In4Te7Se3 (space group Pm) (gap: HSE06, wavelength: 1310, thickness: 500) was studied in r2SCAN+rVV10 with independent particles and HSE06's gap, at 1310 nm, where its n at 1310 nm (for ħω < direct E_g) equals 3.49 and its birefringence Δn at 1310 nm for a photon energy below the direct gap equals 0.767.